DFT results

Task: estimate the r2SCAN with HSE06 band edges result for interstitial F in rhombohedral SnCdF<sub>6</sub> (space group R-3, #148).
Answer: transition level above valence band (+1/0) 1.28 eV, transition level below conduction band (+1/0) 4.98 eV, transition level above valence band (0/-1) 2.40 eV and transition level below conduction band (0/-1) 3.85 eV

Q: What does DFT-HSE06 give for Al on Ge's site in KGeH3 (space group P21/m) (remark: further charges may be stable)?
A: The transition level above valence band (+1/-1) is 2.14 eV and the transition level below conduction band (+1/-1) is 0.97 eV.

Task: estimate the DFT-HSE06 result for an Al dopant on a Be site in cubic BeCd<sub>3</sub>Se<sub>4</sub> (space group P-43m, #215).
Answer: transition level above valence band (+1/0) 2.10 eV and transition level below conduction band (+1/0) 0.02 eV

Q: What does DFT-HSE06 give for a Br dopant on a Se site in orthorhombic Al<sub>2</sub>SrSe<sub>4</sub> (space group Cccm, #66) (8l site at (0.24, 0.92, 0))?
A: The transition level above valence band (+1/-1) is 2.97 eV and the transition level below conduction band (+1/-1) is 1.13 eV.

Q: What does DFT-HSE06 give for the As vacancy in monoclinic Zn<sub>2</sub>Si<sub>2</sub>AsP<sub>3</sub> (space group C2, #5)?
A: The transition level above valence band (+1/0) is 0.69 eV, the transition level below conduction band (+1/0) is 1.21 eV, the transition level above valence band (0/-1) is 1.15 eV and the transition level below conduction band (0/-1) is 0.75 eV.

Q: What does DFT-HSE06 give for F on S's site in Cd4ZnS5 (space group R3m) (site 3a at 0 0 0.65) (remark: further charges may be stable)?
A: The transition level above valence band (+1/-1) is 2.16 eV and the transition level below conduction band (+1/-1) is 0.03 eV.

Q: What does DFT-HSE06 give for Mg on Cu's site in Cu2WO4 (space group P-1) (site 2i at 0.22 0.7 0.4) (remark: further charges may be stable)?
A: The transition level above valence band (+1/0) is 1.52 eV and the transition level below conduction band (+1/0) is 0.82 eV.

Task: estimate the DFT-HSE06 result for interstitial N in tetragonal ZrMgN<sub>2</sub> (space group I4<sub>1</sub>/amd, #141) (remark: further charges may be stable).
Answer: transition level above valence band (0/-1) 1.16 eV and transition level below conduction band (0/-1) 0.44 eV